Calculated properties

At the PET-OMAD-S (machine-learned potential) level, Ga3AlSb3As in Cm, #8 shows a Debye temperature Θ_D from the average sound velocity of 263.0 K.
According to GGA-PBEsol, TiSn3S6Se2 in C2/m, #12 has a Debye temperature Θ_D from the average sound velocity of 265.9 K.
According to PET-MAD-S 1.6 (machine-learned potential), Cs3KH3Br in Pmmm, #47 has a Debye temperature Θ_D from the average sound velocity of 136.0 K.
According to GGA-PBEsol, TaNb3Sn2 in Amm2, #38 has a Debye temperature Θ_D from the average sound velocity of 363.3 K.
At the r²SCAN level, Ba2SiGeO6 in P21, #4 shows a Debye temperature Θ_D from the average sound velocity of 335.2 K.
At the GGA-PBEsol level, Zr2WRh in P4/mmm, #123 shows a Debye temperature Θ_D from the average sound velocity of 301.4 K.
According to GGA-PBEsol, TaNi in P4/mmm has a Debye temperature Θ_D from the average sound velocity of 282.2 K.
At the GGA-PBEsol level, Ba3S2Te in P-3m1, #164 shows a Debye temperature Θ_D from the average sound velocity of 221.3 K.
At the HISS level, BaSrSe2O6 in R-3, #148 shows a Debye temperature Θ_D from the average sound velocity of 278.3 K.
At the GGA-PBEsol level, Sr2CuAg in P4/mmm, #123 shows a Debye temperature Θ_D from the average sound velocity of 202.4 K.
According to GGA-PBEsol, YTlS2 in C2/m, #12 has a Debye temperature Θ_D from the average sound velocity of 251.9 K.
At the CAM-B3LYP level, Rb2AuI in Cmcm, #63 shows a Debye temperature Θ_D from the average sound velocity of 99.48 K.
At the GGA-PBEsol level, WRuIr2 in I-4m2, #119 shows a Debye temperature Θ_D from the average sound velocity of 455.3 K.
According to GGA-PBEsol, TaNbV2N4 in Pmm2 has a Debye temperature Θ_D from the average sound velocity of 790.6 K.
According to GGA-PBEsol, ScTi3N4 in Cmmm, #65 has a Debye temperature Θ_D from the average sound velocity of 937.2 K.
According to GGA-PBEsol, Cd4SrO5 in I4/m, #87 has a Debye temperature Θ_D from the average sound velocity of 368.1 K.
According to MACE-MPA-0 (machine-learned potential), NaCaCdInBr6 in R3, #146 has a Debye temperature Θ_D from the average sound velocity of 145.2 K.
According to SOGGA, MgLa2Y in P4mm, #99 has a Debye temperature Θ_D from the average sound velocity of 214.1 K.
At the GGA-PBEsol level, ScInAl2N4 in P-4m2, #115 shows a Debye temperature Θ_D from the average sound velocity of 560.3 K.
According to GGA-PBEsol, ZrPdSi in P-6m2, #187 has a Debye temperature Θ_D from the average sound velocity of 417.9 K.
At the GGA-PBEsol level, Rb2PbCd2Se4 in C2/m, #12 shows a Debye temperature Θ_D from the average sound velocity of 165.3 K.
According to EAM (force field), Co3Pt6NiPd2 in P-1, #2 has a Debye temperature Θ_D from the average sound velocity of 291.0 K.
According to PET-OMat-S+D3(BJ) (machine-learned potential), In6As5Sb in Pmm2, #25 has a Debye temperature Θ_D from the average sound velocity of 220.3 K.
According to MACE-MPA-0 (machine-learned potential), Si4GeSn3 in Pmm2, #25 has a Debye temperature Θ_D from the average sound velocity of 259.6 K.